Compound; Symmetry; Case; Functional; Remark; E_surf [J/m²]
AsBiSr(001) slab; Cmcm, no. 63; 10.8 Å film; optB88-vdW; doubtful: it includes the strain energy of another functional's geometry; 0.5
CuGe4La2Pt(010) slab; Amm2, no. 38; 10.9 Å film; DFT (PBEsol); -; 1.2
CsYbI3; Pnma; (001) surface, 4.2 Å film; BEEF-vdW; doubtful: it includes the strain energy of another functional's geometry; 0.2
IrPtSi2Zr2(100) slab; Pmn21, no. 31; 7.8 Å film; SCAN+rVV10; doubtful: it includes the strain energy of another functional's geometry; 2.8
AcBr2I(010) slab; Cmcm, no. 63; 12.2 Å film; MACE-MPA-0 (machine-learned potential); -; 0.0
CoFe4Ga2(0001) slab; R-3m, no. 166; 17.4 Å film; DFT (PBEsol); -; 3.0
TiNi4P2; P42/mnm; (001) surface, 5.3 Å film; HISS; doubtful: it includes the strain energy of another functional's geometry; 2.1
Au4CuGa(100) slab; Cmmm, no. 65; 8.3 Å film; AM05; doubtful: it includes the strain energy of another functional's geometry; 1.4
BeP2Rb4(11-20) slab; R-3m, no. 166; 14.4 Å film; DFT (r2SCAN); -; 0.3
Nb2PdZr2(101) slab; I4/mmm, no. 139; 13.1 Å film; DFT (r2SCAN); -; 2.2
FePPd(100) slab; P4/nmm, no. 129; 10.8 Å film; SevenNet-l3i5 (machine-learned potential); -; 1.5
Cd2ZnSeTe2; Cmc21; (100) surface, 6.6 Å film; DFT (LDA); doubtful: it includes the strain energy of another functional's geometry; 0.4
K6AsBi; P-6m2; (11-20) surface, 5.9 Å film; PET-OMat-S (machine-learned potential); -; 0.1
Pd2Pt3Zn4(10-10) slab; P-3m1, no. 164; 11.1 Å film; DFT (r2SCAN); -; 1.7
BaLaNO(100) slab; Pca21, no. 29; 3.7 Å film; hybrid DFT (HSE06); -; 0.6
AgAu6In3(100) slab; P21/m, no. 11; 8.2 Å film; DFT (r2SCAN); -; 0.7